crystal, space group, functional, result
monoclinic KLiZnCl4, P21/m, r²SCAN+rVV10, shortest Zn–Cl bond length 2.22 Å; shortest Li–Cl bond length 2.38 Å; shortest K–Cl bond length 3.11 Å
orthorhombic lanthanum(III) fluoride, Pnma, r2SCAN meta-GGA, shortest La–F bond length 2.44 Å
monoclinic C6H5Ag2ClO5S, P21/c, r²SCAN+rVV10, shortest Ag–O bond length 2.17 Å; shortest Ag–C bond length 2.40 Å
Ti2Ta2C3, C2/m, r2SCAN meta-GGA, shortest Ti–C bond length 2.12 Å; shortest Ta–C bond length 2.13 Å
C4H12N2O9SU, C2/m, r²SCAN+rVV10, shortest H–C bond length 1.09 Å; shortest N–O bond length 1.21 Å; shortest O–S bond length 1.44 Å; shortest N–C bond length 1.49 Å; shortest U–O bond length 1.77 Å
tetragonal LaIr3Ga4, P4/mmm, r2SCAN meta-GGA, shortest Ir–Ga bond length 2.54 Å; shortest La–Ir bond length 3.23 Å
orthorhombic Rb2AuTaTe4, Fddd, r²SCAN+rVV10, shortest Ta–Te bond length 2.64 Å; shortest Au–Te bond length 2.74 Å; shortest Rb–Te bond length 3.67 Å
triclinic CaCm(PO4)2, P-1, r2SCAN meta-GGA, shortest P–O bond length 1.53 Å; d_NN(Cm–O) 2.40 Å; shortest Ca–O bond length 2.42 Å
tetragonal Pd5GeAs, P4/mmm, r2SCAN meta-GGA, shortest Pd–As bond length 2.50 Å; shortest Pd–Ge bond length 2.77 Å; d_NN(Pd–Pd) 2.77 Å
Sn2O(CO3), P212121, r2SCAN meta-GGA, shortest C–O bond length 1.28 Å; shortest Sn–O bond length 2.11 Å
triclinic C7H5Cl5OTi, P-1, r²SCAN+rVV10, shortest H–C bond length 1.08 Å; shortest C–O bond length 1.23 Å; d_NN(C–C) 1.38 Å; shortest C–Cl bond length 1.73 Å; shortest Ti–O bond length 2.08 Å; shortest Ti–Cl bond length 2.21 Å
TlCuCoCl4, I-4, r²SCAN+U+rVV10, shortest Co–Cl bond length 2.30 Å; shortest Cu–Cl bond length 2.30 Å; shortest Tl–Cl bond length 3.15 Å
monoclinic C5H9Cl2N3, P21/c, r²SCAN+rVV10, shortest H–N bond length 1.02 Å; shortest C–H bond length 1.08 Å; shortest C–N bond length 1.35 Å; shortest H–Cl bond length 1.99 Å
orthorhombic La2RuPd, Amm2, r2SCAN meta-GGA, shortest La–Ru bond length 2.35 Å; shortest Ru–Pd bond length 2.98 Å; shortest La–Pd bond length 2.99 Å
monoclinic AgGa(SeO4)2, C2/m, r2SCAN meta-GGA, shortest Se–O bond length 1.61 Å; shortest Ga–O bond length 1.93 Å; shortest Ag–O bond length 2.44 Å
monoclinic Rb3Dy2TmTe6, C2/m, r²SCAN+rVV10, shortest Tm–Te bond length 3.06 Å; shortest Dy–Te bond length 3.09 Å; shortest Rb–Te bond length 3.60 Å
orthorhombic BaNdAuSe2S, Cmcm, r²SCAN+rVV10, shortest Au–S bond length 2.59 Å; shortest Au–Se bond length 2.61 Å; shortest Nd–S bond length 2.86 Å; shortest Ba–S bond length 3.14 Å
hexagonal CaZnPb, P63/mmc, r2SCAN meta-GGA, shortest Zn–Pb bond length 2.67 Å; shortest Ca–Zn bond length 3.41 Å
monoclinic Na2Ni2CoO6, C2/m, r²SCAN+U, shortest Co–O bond length 1.86 Å; shortest Ni–O bond length 1.88 Å; shortest Na–O bond length 2.33 Å
orthorhombic LaGdHf2O7, Imma, r2SCAN meta-GGA, shortest Hf–O bond length 2.08 Å; shortest Gd–O bond length 2.26 Å; shortest La–O bond length 2.36 Å
Ag2CdCl6, P21/c, r²SCAN+rVV10, shortest Ag–Cl bond length 2.46 Å; shortest Cd–Cl bond length 2.56 Å
cubic Zr3TiO, Pm-3m, r2SCAN meta-GGA, shortest Zr–O bond length 2.24 Å; shortest Zr–Ti bond length 3.17 Å
triclinic C7H6Cl2N2S, P-1, r²SCAN+rVV10, shortest H–N bond length 1.01 Å; shortest C–H bond length 1.08 Å; shortest C–N bond length 1.33 Å; d_NN(C–C) 1.39 Å; shortest C–S bond length 1.70 Å; shortest C–Cl bond length 1.72 Å
orthorhombic Sc2SiSb, Cmcm, r2SCAN meta-GGA, d_NN(Si–Si) 2.54 Å; shortest Sc–Sb bond length 2.82 Å